DFT results

At the WC level, IrPd₂Al₄ (space group Cmmm) shows a density of electronic states g(E) within roughly 0.2 eV on either side of the Fermi level of 0.294 states/eV per atom.
At the r²SCAN level, Ba2Y2LiAg3 (space group I4mm) (-1.5% uniaxial strain along [001]) (remark: without LO-TO splitting) shows a highest optical phonon frequency at Γ of 296 cm⁻¹.
According to HSE06, Ca4TaNbN6 (space group C2) has a mean atomic volume of 15 Å3/atom.
According to PBEsol, Ir₄Ni (space group I4/m) has a c33 of 540.9 GPa, a c44 of 232.4 GPa, a polycrystalline Poisson's ratio ν (Hill average) of 0.272, a polycrystalline P-wave velocity of 5.463 km/s, a polycrystalline shear wave velocity of 3.058 km/s and a θ_D from the mean sound velocity of 426.6 K.
At the r²SCAN level, SrSnSSe (space group Pmm2) shows a hole effective mass (harmonic mean over directions) of 0.139 m_0.
At the LDA level, Mg₂Zr₂Zn (space group I4/mmm) shows a ΔH_f of -0.1 eV atom⁻¹.
According to LDA, CaScPt₂Al (space group I-4m2) (remark: doubtful: it includes the strain energy of another functional's geometry) has a ΔH_f of -1.0 eV atom⁻¹.
According to evGW0@PBEsol, CsRbLi₂Hg₂S₄ (space group Cmm2) has a theoretical min. direct gap of 4.340 eV.